Simulation summary

formula & space group & theory & remark & result \\
\hline
Rh3Zn4 & R-3 & DFT-r2SCAN & - & shortest Rh–Zn bond length 2.54 Å; nearest-neighbour Zn–Zn distance 2.58 Å \\
Sr2Mg6Si3 & P-62m & DFT-r2SCAN & - & Fermi-level DOS projected onto Sr 4d orbitals (per eV per Sr atom) 0.52; Fermi-level DOS projected onto Si 3p orbitals (per eV per Si atom) 0.34 \\
CuMgPu2O8 & Cmmm & DFT-r2SCAN & - & volume 12.1 A^3/atom \\
Ni2Ga2Si & P-3m1 & DFT-r2SCAN & - & ε″ (interband, 0.5 eV) 14; ε″ (interband, 0.75 eV) 13; ε″ (interband, 1 eV) 21; ε″ (interband, 1.25 eV) 17; ε″ (interband, 1.5 eV) 17; ε″ (interband, 2 eV) 18 \\
Gd2GeO5 & P2_1/c & DFT-r2SCAN & - & maximum integrated spin magnetization within an atomic sphere 6.86 Bohr magnetons; altermagnetic stabilisation energy, min E_other − min E_AM -0.2 meV per magnetic atom \\
Y4Bi2TeSe & P2/m & r²SCAN+rVV10 & metallic, and in good metals electrons carry most of the heat & K/G 1.71; longitudinal sound velocity v_L 4.10 km s⁻¹; transverse sound velocity 2.35 km s⁻¹; Debye-averaged speed of sound 2.61 km s⁻¹; Debye temperature T_D 254 K; minimum phonon thermal conductivity 0.52 W/m·K \\
PbPa2Se6 & P-31m & r²SCAN+rVV10 shifted to the HSE06 gap & - & calculated blueshift of the absorption onset from the bandgap 0.15 eV; direct-transition absorption onset at α = 10 × 10⁴ cm⁻¹ 2.18 eV; direct absorption coefficient at 589 nm 5.4 per μm; theoretical maximum power conversion efficiency of a 0.5 μm thick solar cell from direct absorption 27.3 % \\
KScTeSe & R3m & r²SCAN+rVV10 & - & formation energy per atom -1.67 eV/atom \\
Li8PdO6 & R-3 & DFT-r2SCAN & - & m_e* 4.00 m_e \\
Ca4Al5Si6 & Cmc2_1 & DFT-r2SCAN & - & worst-axis ρ_0λ 96.5 ×10⁻¹⁶ Ω m² \\
KNaReCl6 & P-31c & DFT-HSE06 & - & calculated E_g 3.14 eV \\
A15 Ta & - & DFT-r2SCAN & - & reflectance dip wavelength 440 nm; R at the reflectance dip 51 % \\
Ti2RhPd2 & Cmcm & DFT-r2SCAN & elastically unstable & stiffness coefficient c44 -11.4 GPa; stiffness coefficient c55 55.4 GPa; stiffness coefficient c66 54.0 GPa \\
Ca12Ag6In & Im-3 & DFT-r2SCAN & - & CIELAB lightness L* 85; a* -1; color parameter b* 6; chroma C* 6 \\
CaLa4Y3Se8 & R-3m & r²SCAN+rVV10 & - & average Bader volume per Ca atom 13.3 Å3; average Bader volume per La atom 23.7 Å3; average Bader volume per Y atom 16.1 Å3; average Bader volume per Se atom 32.4 Å3 \\
K4PaO5 & P-1 & DFT-r2SCAN & - & electron DOS effective mass 9.0 m_e; effective DOS N_c (T = 300 K) 6.8e+20 cm⁻³; ΔE to next CB (same spin) 0.01 eV; ΔE from CBM to opposite-spin CBM 3.63 eV; valence-band hole effective mass 22 m_e; m*_DOS,h 7.2 m_e \\
Sr2Rh12P7 & P-3 & DFT-r2SCAN & - & ħω_p (intraband, unscreened) 2.14 eV; smallest eigenvalue of the unscreened plasma frequency tensor 1.97 eV; position of the lowest plasmon resonance 18.26 eV; percentage of solar radiation absorbed by an opaque slab 45 %; luminous transmittance of a 10 nm thick film 22 %; hyperbolic bandwidth 0.00 eV \\
YAgZn & C2/m & DFT-r2SCAN & - & stiffness coefficient c11 96.3 GPa; stiffness coefficient c12 63.5 GPa; stiffness coefficient c13 65.3 GPa; stiffness coefficient c22 139 GPa; stiffness coefficient c23 48.4 GPa; stiffness coefficient c33 106 GPa \\
PdV2S5 & C2/m & DFT-r2SCAN & - & logarithmic volume derivative of the magnetic moment 3.34; hydrostatic bulk modulus 47.0 GPa \\
ScAuAl2 & Cmcm & DFT-r2SCAN & - & Fermi-level DOS projected onto Sc 3d orbitals (per eV per Sc atom) 0.69; Fermi-level DOS projected onto Au 5d orbitals (per eV per Au atom) 0.064; Fermi-level DOS projected onto Al 3p orbitals (per eV per Al atom) 0.17 \\
InAsTe3 & P21/m & r²SCAN+rVV10 & - & shear modulus 17.0 GPa; Young modulus 43.3 GPa; Poisson ratio (ν) 0.27; mass per unit volume 6.32 g/cm³; hydrostatic bulk modulus 29.2 GPa; universal anisotropy index A^U 0.65 \\
CrV3O8 & Cm & r²SCAN+U & - & formation energy per atom -2.39 eV/atom \\
C30H39N3O7 & P1 & DFT-HSE06 & - & calculated E_g 5.40 eV \\
CsMoO2(PO4) & Fddd & DFT-r2SCAN & - & first-order pressure coefficient of the electronic gap 43.8 meV/GPa; calculated bandgap volume deformation potential α_V -2.16 eV; hydrostatic bulk modulus 49.5 GPa \\
Li4Tb3TmSe8 & R-3m & r²SCAN shifted to the HSE06 gap & 4f levels left out & calculated blueshift of the absorption onset from the bandgap 1.12 eV; direct-transition absorption onset at α = 10 × 10⁴ cm⁻¹ 3.50 eV; direct absorption coefficient at 589 nm 0.00 per μm; theoretical maximum power conversion efficiency of a 0.5 μm thick solar cell from direct absorption 1.6 % \\
BaCaFe4O7 & Cc & r²SCAN+U & - & stiffness coefficient c11 157 GPa; stiffness coefficient c12 84.5 GPa; stiffness coefficient c13 76.7 GPa; stiffness coefficient c22 149 GPa; stiffness coefficient c23 76.5 GPa; stiffness coefficient c33 151 GPa \\
Sr2IrCu3Ge4 & P-4m2 & DFT-r2SCAN & - & reflectivity at 450 nm 38 %; reflectivity at 550 nm 57 %; reflectivity at 633 nm 68 %; reflectivity at 650 nm 68 % \\
InAl4S7 & Pmn2_1 & DFT-r2SCAN & - & hole mass along the a-axis 7.6 m_e; hole effective mass along c 9.9 m_e \\
MgZn2Ga & P4/mmm & DFT-r2SCAN & - & formation energy per atom -0.04 eV/atom \\
Hf3AuIn2 & P4/mmm & DFT-r2SCAN & - & shear modulus 59.0 GPa; Young modulus 152 GPa; Poisson ratio (ν) 0.29; mass per unit volume 13 g/cm³; hydrostatic bulk modulus 119 GPa; universal anisotropy index A^U 0.39 \\
Co4Rh & I4/m & DFT-r2SCAN & - & net magnetic moment μ 1.72 μB per atom \\
NaTaS3 & C2/c & DFT-r2SCAN & - & volume 22.8 A^3/atom \\